First-principles data

crystal	method	favoured charge state q for EF in the middle of the gap [e]
calcium adatom on a free-standing trigonal-prismatic (2H) WSe2 monolayer	r2SCAN+rVV10	1